A neutral platinum antisite on the bismuth site (PtBi) in Pt5SiBi [P4/mmm] (28 atoms per supercell, pure elements as reference) was studied in vdW-DF-cx (remark: doubtful: it includes the strain energy of another functional's geometry), where its energy of formation equals 0.1 eV.